Simulation summary

Within DFT (r2SCAN), triclinic lanthanum dimolybdate (P1, No. 1) is found to have a calculated band gap of 3.11 eV.

Within r2SCAN+U, monoclinic NiCr2ZrO6 (Pc, No. 7) is found to have a calculated band gap of 2.65 eV.

Cs2Se2O7 (P21) was studied in hybrid DFT (HSE06), where its calculated band gap equals 5.45 eV.

MgSn2Sb2 (P63/mmc) was studied in r2SCAN+rVV10, where its calculated band gap equals 0.00 eV.

Within DFT (r2SCAN), Cs2LiYF6 (Fm-3m) is found to have a calculated band gap of 8.52 eV.

rhombohedral Ba2V3(PF6)F18 (R32, No. 155) (start: r²SCAN) was studied in GW (G0W0 from r2SCAN), where its calculated band gap equals 7.99 eV.

Within hybrid DFT (HSE06), BaSiF6 (R-3m) is found to have a calculated band gap of 10.30 eV.

Within HSE06+D3, monoclinic Cu2CdGeTe3Se (Cm, No. 8) is found to have a calculated band gap of 0.79 eV.